Simulation summary

NiF3 (P2/m)
functional: r²SCAN+U+rVV10
magnetic polarization J: 0.44 T

Mg4In15Sn (P4/mmm)
functional: r2SCAN
unscreened plasma energy of the conduction electrons: 7.08 eV
lowest bare plasma energy over all polarisations: 6.56 eV
energy of the lowest plasmon mode: 11.37 eV
plasmonic FOM (−Re ε/Im ε) at 633 nm: 2.9
solar energy absorption of an opaque layer: 10 %
visible light transmission (VLT) through a 10 nm film: 14 %